Compound; Space group; System; experiment; Method; Remark; Result
CuAu-ordered AlGaN2; -; +0.5% (001) biaxial strain; "Al0.5Ga0.5N (alloy, P63mc): electron mobility = 74 cm²/(V s) (film, 4.4e+18 carriers per cm³, n-type, Si-In co-doped); Al0.5Ga0.5N (alloy, wurtzite, P63mc): hole mobility = 2.7 cm²/(V s) (film, 2.2e+17 carriers per cm³, p-type, Mg-doped, on AlN/sapphire template)"; PBEsol on HSE06 bands with spin–orbit coupling; -; "electron mobility perpendicular to the strained plane at 300 K 901.5 cm²/Vs; direction-averaged hole drift mobility at 300 K 54.77 cm²/Vs; mean in-plane hole mobility at 300 K (plane of strain) 57.48 cm²/Vs; component of the hole mobility tensor normal to the strained plane at 300 K 49.35 cm²/Vs"
AlHSiSr; P3m1; -2.25% (0001) biaxial strain; -; PBEsol on HSE06 bands with spin–orbit coupling; doubtful; electron mobility perpendicular to the strained plane at 300 K 38.54 cm²/Vs